Calculated properties

Within ωB97M-V//ωB97X-D3(BJ), gaseous Cu(nacnac)(SMe2) (name: (dimethyl sulfide)(N,N'-dimethyl-2,4-pentanediiminato)copper) (remark: not checked against measurements; the ion is at best metastable) is found to have a VDE of the anionic complex of weakly interacting fragments of 0.21 eV. gaseous MnCp(CO)(PH3) (name: carbonyl(cyclopentadienyl)(phosphine)manganese) was studied in B2GP-PLYP-D3(BJ)//ωB97X-D3(BJ) (remark: not checked against measurements; spin-contaminated), where its anion VDE equals 1.17 eV. Within B2GP-PLYP-D3(BJ)//ωB97X-D3(BJ), gaseous Pt(OH)(acac) (name: (acetylacetonato)(hydroxo)platinum) (remark: not checked against measurements; spin-contaminated) is found to have an anion VDE of 2.47 eV.